Relaxed structures from a DFT study of a neutral N atom on Si's site in Br-covered Si(001)-2×1

They can include metastable forms and reference structures, such as a clean host or a free molecule. Learned potentials proposed many of the starting structures, and made any amorphous part.

A slab (Br15H32NSi223), relaxed in r2SCAN+rVV10 with the first 64 atoms held:
271
Lattice="15.3748 0 0 0 15.3748 0 0 0 32.5" pbc="T T F"
H 1.133 1.922 6
H 2.711 1.922 6
H 4.977 1.922 6
H 6.554 1.922 6
H 8.82 1.922 6
H 10.398 1.922 6
H 12.664 1.922 6
H 14.242 1.922 6
H 1.133 5.766 6
H 2.711 5.766 6
H 4.977 5.766 6
H 6.554 5.766 6
H 8.82 5.766 6
H 10.398 5.766 6
H 12.664 5.766 6
H 14.242 5.766 6
H 1.133 9.609 6
H 2.711 9.609 6
H 4.977 9.609 6
H 6.554 9.609 6
H 8.82 9.609 6
H 10.398 9.609 6
H 12.664 9.609 6
H 14.242 9.609 6
H 1.133 13.453 6
H 2.711 13.453 6
H 4.977 13.453 6
H 6.554 13.453 6
H 8.82 13.453 6
H 10.398 13.453 6
H 12.664 13.453 6
H 14.242 13.453 6
Si 0 1.922 6.968
Si 3.844 1.922 6.968
Si 7.687 1.922 6.968
Si 11.531 1.922 6.968
Si 0 5.766 6.968
Si 3.844 5.766 6.968
Si 7.687 5.766 6.968
Si 11.531 5.766 6.968
Si 0 9.609 6.968
Si 3.844 9.609 6.968
Si 7.687 9.609 6.968
Si 11.531 9.609 6.968
Si 0 13.453 6.968
Si 3.844 13.453 6.968
Si 7.687 13.453 6.968
Si 11.531 13.453 6.968
Si 0 0 8.327
Si 3.844 0 8.327
Si 7.687 0 8.327
Si 11.531 0 8.327
Si 0 3.844 8.327
Si 3.844 3.844 8.327
Si 7.687 3.844 8.327
Si 11.531 3.844 8.327
Si 0 7.687 8.327
Si 3.844 7.687 8.327
Si 7.687 7.687 8.327
Si 11.531 7.687 8.327
Si 0 11.531 8.327
Si 3.844 11.531 8.327
Si 7.687 11.531 8.327
Si 11.531 11.531 8.327
Si 1.922 0 9.679
Si 5.765 0 9.687
Si 9.609 0 9.681
Si 13.453 0 9.687
Si 1.922 3.844 9.68
Si 5.765 3.843 9.688
Si 9.609 3.843 9.681
Si 13.454 3.843 9.688
Si 1.922 7.687 9.681
Si 5.765 7.687 9.688
Si 9.609 7.687 9.682
Si 13.453 7.687 9.688
Si 1.922 11.531 9.68
Si 5.765 11.532 9.688
Si 9.609 11.532 9.681
Si 13.454 11.532 9.688
Si 1.922 1.921 11.033
Si 5.764 1.92 11.049
Si 9.609 1.921 11.037
Si 13.455 1.919 11.049
Si 1.921 5.765 11.036
Si 5.764 5.765 11.049
Si 9.609 5.765 11.037
Si 13.454 5.765 11.049
Si 1.921 9.61 11.036
Si 5.764 9.61 11.049
Si 9.609 9.61 11.037
Si 13.454 9.61 11.049
Si 1.922 13.453 11.033
Si 5.764 13.455 11.049
Si 9.609 13.454 11.037
Si 13.455 13.455 11.049
Si 0.011 1.917 12.401
Si 3.833 1.92 12.401
Si 7.693 1.919 12.401
Si 11.525 1.92 12.4
Si 0.008 5.763 12.403
Si 3.835 5.764 12.402
Si 7.693 5.764 12.401
Si 11.525 5.764 12.401
Si 0.008 9.611 12.403
Si 3.835 9.611 12.402
Si 7.693 9.61 12.401
Si 11.525 9.611 12.401
Si 0.011 13.457 12.401
Si 3.833 13.455 12.401
Si 7.693 13.455 12.401
Si 11.525 13.456 12.4
Si 0.022 0 13.767
Si 3.825 0 13.763
Si 7.695 0 13.764
Si 11.523 0 13.763
Si 0.013 3.837 13.759
Si 3.83 3.841 13.76
Si 7.696 3.84 13.759
Si 11.523 3.841 13.759
Si 0.013 7.687 13.76
Si 3.83 7.688 13.76
Si 7.697 7.687 13.758
Si 11.523 7.688 13.758
Si 0.013 11.537 13.759
Si 3.83 11.535 13.76
Si 7.696 11.534 13.759
Si 11.523 11.535 13.759
Si 5.756 0 15.094
Si 9.609 0 15.143
Si 13.462 0 15.094
Si 1.921 3.837 15.145
Si 5.762 3.838 15.095
Si 9.609 3.838 15.136
Si 13.456 3.835 15.094
Si 1.922 7.687 15.146
Si 5.763 7.687 15.094
Si 9.61 7.687 15.136
Si 13.456 7.687 15.095
Si 1.921 11.538 15.145
Si 5.762 11.536 15.095
Si 9.609 11.537 15.136
Si 13.456 11.54 15.094
Si 1.926 0 15.166
Si 5.756 1.917 16.447
Si 13.459 1.914 16.449
Si 5.76 5.762 16.439
Si 13.461 5.759 16.437
Si 5.76 9.613 16.439
Si 13.461 9.616 16.437
Si 5.756 13.458 16.447
Si 13.459 13.46 16.449
Si 1.927 1.928 16.536
Si 9.608 1.921 16.513
Si 1.919 5.759 16.509
Si 9.61 5.761 16.497
Si 1.919 9.616 16.509
Si 9.61 9.614 16.497
Si 1.926 13.447 16.536
Si 9.608 13.454 16.513
Si 7.644 1.912 17.831
Si 11.569 1.908 17.836
Si 3.873 5.758 17.833
Si 7.653 5.76 17.819
Si 11.57 5.753 17.815
Si 15.341 5.762 17.84
Si 3.873 9.616 17.833
Si 7.653 9.616 17.819
Si 11.57 9.621 17.816
Si 15.341 9.613 17.84
Si 7.644 13.463 17.831
Si 11.569 13.467 17.836
Si 3.887 1.931 17.867
Si 15.338 1.926 17.857
Si 3.887 13.444 17.867
Si 15.338 13.449 17.857
Si 11.597 7.687 19.147
Si 3.897 0 19.22
Si 7.638 0 19.206
Si 11.564 0 19.22
Si 15.32 0 19.213
Si 7.626 3.836 19.178
Si 11.593 3.833 19.179
Si 3.91 3.863 19.231
Si 15.321 3.853 19.219
Si 3.873 7.687 19.173
Si 7.639 7.687 19.162
Si 15.33 7.687 19.193
Si 3.91 11.512 19.231
Si 7.626 11.539 19.178
Si 11.593 11.542 19.179
Si 15.321 11.522 19.219
Si 9.606 3.788 20.399
Si 9.63 7.687 20.381
Si 9.606 11.586 20.398
Si 1.919 0 20.47
Si 9.591 0 20.495
Si 1.924 3.849 20.471
Si 1.92 7.687 20.459
Si 1.924 11.526 20.471
Si 5.75 7.687 20.599
Si 13.447 7.688 20.63
Si 5.777 0 20.673
Si 13.443 0 20.668
Si 5.799 3.879 20.693
Si 13.437 3.86 20.675
Si 5.799 11.496 20.693
Si 13.437 11.515 20.675
Si 9.62 9.649 21.65
Si 9.62 5.725 21.65
Si 1.918 1.924 21.794
Si 9.591 1.933 21.809
Si 1.923 5.772 21.795
Si 1.923 9.603 21.795
Si 9.59 13.441 21.809
Si 1.918 13.451 21.794
Si 5.778 1.938 22.06
Si 13.438 1.93 22.06
Si 5.815 5.847 22.074
Si 13.416 5.804 22.063
Si 5.814 9.528 22.074
Si 13.416 9.571 22.063
Si 5.778 13.437 22.06
Si 13.438 13.445 22.06
Si 11.338 5.791 23.241
Si 7.921 6.072 23.212
Si 7.921 9.303 23.212
Si 11.337 9.584 23.241
Si 0.093 1.926 23.287
Si 3.747 1.925 23.279
Si 11.414 1.938 23.301
Si 7.78 2.014 23.324
Si 0.087 5.776 23.283
Si 3.759 5.787 23.283
Si 0.087 9.598 23.283
Si 3.759 9.588 23.283
Si 0.093 13.449 23.288
Si 3.747 13.45 23.279
Si 7.78 13.361 23.324
Si 11.414 13.437 23.3
N 8.508 7.687 23.779
Si 10.261 7.688 24.221
Si 0.714 0 24.493
Si 3.129 0 24.49
Si 8.383 0 24.5
Si 10.798 0 24.495
Si 0.721 3.853 24.489
Si 3.137 3.854 24.48
Si 10.793 3.884 24.484
Si 8.391 4.056 24.492
Si 0.7 7.687 24.511
Si 3.122 7.687 24.515
Si 8.39 11.319 24.491
Si 0.721 11.522 24.489
Si 3.137 11.521 24.48
Si 10.792 11.491 24.484
Br 10.355 7.687 26.439
Br 3.861 0.001 26.587
Br 7.673 -0.001 26.607
Br 11.534 0 26.592
Br 15.352 0 26.588
Br 0.022 3.847 26.597
Br 3.871 3.838 26.577
Br 11.602 3.951 26.553
Br 7.674 4.1 26.598
Br 3.973 7.688 26.572
Br 15.205 7.687 26.56
Br 7.673 11.272 26.597
Br 11.601 11.424 26.553
Br 0.022 11.528 26.597
Br 3.871 11.537 26.577
